Tricarbonyl(trimethylenemethane)ruthenium adsorbed on a full inhibitor layer of butanethiol (bound by BuSH + F* → C4H9S* + HF; 4.2 per nm²), less one molecule per cell, on amorphous HfO2 slab terminated by 6.7 F per nm² (supercell area of 1.19 nm²) was studied in transition-state theory on HSE06-D3(BJ)//r²SCAN+rVV10 (remark: not checked against measurements; one patch of a glass that a learned potential made; the slab has a lower form; with estimated vibrations), where its Arrhenius activation energy for molecular desorption (250 °C) equals 0.66 eV, its base-10 logarithm of the rate constant for desorption of the intact molecule in s⁻¹ at 150 °C equals 9.7, its base-10 logarithm of the rate constant for desorption of the intact molecule in s⁻¹ at 250 °C equals 11.2 and its base-10 logarithm of the rate constant for desorption of the intact molecule in s⁻¹ at 350 °C equals 12.2.
Within transition-state theory on optB88-vdW//r²SCAN+rVV10, MoCl5 adsorbed on (2×1) oxygen-covered W(110) surface (½ ML in threefold sites) (supercell area of 1.13 nm²) (remark: not checked against measurements) is found to have an Arrhenius activation energy for molecular desorption (250 °C) of 1.87 eV, a base-10 logarithm of the rate constant for desorption of the intact molecule in s⁻¹ at 150 °C of -5.0, a base-10 logarithm of the rate constant for desorption of the intact molecule in s⁻¹ at 250 °C of -0.7, a base-10 logarithm of the rate constant for desorption of the intact molecule in s⁻¹ at 350 °C of 2.2 and a base-10 logarithm of the rate constant for desorption of the intact molecule in s⁻¹ at 450 °C of 4.2.
Within transition-state theory on r²SCAN+rVV10, tetrakis(tert-butoxo)hafnium adsorbed on Ru(0001) with a (2×2) overlayer of 0.25 ML O in hcp hollow sites (supercell area of 1.76 nm²) (remark: not checked against measurements; includes a rearrangement of the surface) is found to have an Arrhenius activation energy for molecular desorption (250 °C) of 2.26 eV, a log₁₀ of the Arrhenius prefactor for desorption of the intact molecule, in s⁻¹, at 250 °C of 23.9, a base-10 logarithm of the rate constant for desorption of the intact molecule in s⁻¹ at 150 °C of -3.1, a base-10 logarithm of the rate constant for desorption of the intact molecule in s⁻¹ at 250 °C of 2.1, a base-10 logarithm of the rate constant for desorption of the intact molecule in s⁻¹ at 350 °C of 5.6 and a base-10 logarithm of the rate constant for desorption of the intact molecule in s⁻¹ at 450 °C of 8.1.
Tricarbonyl(trimethylenemethane)ruthenium adsorbed on a full inhibitor layer of octylphosphonic acid (bound by OctPO3H2 + OH* → PC8H18O3* + H2O; 4.1 per nm²) on amorphous SiO2 film surface with an areal OH density of 4.1/nm² (supercell area of 1.45 nm²) was studied in transition-state theory on r²SCAN+rVV10 (remark: not checked against measurements; one patch of a glass that a learned potential made; the slab has a lower form; with estimated vibrations), where its Arrhenius activation energy for molecular desorption (250 °C) equals 0.47 eV, its log₁₀ of the Arrhenius prefactor for desorption of the intact molecule, in s⁻¹, at 250 °C equals 17.6, its base-10 logarithm of the rate constant for desorption of the intact molecule in s⁻¹ at 150 °C equals 11.9 and its base-10 logarithm of the rate constant for desorption of the intact molecule in s⁻¹ at 250 °C equals 13.0.
Mo(CO)6 adsorbed on clean TiN(100) surface (supercell area of 1.16 nm²) was studied in transition-state theory on rev-vdW-DF2//r²SCAN+rVV10 (remark: not checked against measurements), where its Arrhenius activation energy for molecular desorption (250 °C) equals 1.05 eV, its base-10 logarithm of the rate constant for desorption of the intact molecule in s⁻¹ at 150 °C equals 7.0, its base-10 logarithm of the rate constant for desorption of the intact molecule in s⁻¹ at 250 °C equals 9.4, its base-10 logarithm of the rate constant for desorption of the intact molecule in s⁻¹ at 350 °C equals 11.0 and its base-10 logarithm of the rate constant for desorption of the intact molecule in s⁻¹ at 450 °C equals 12.1.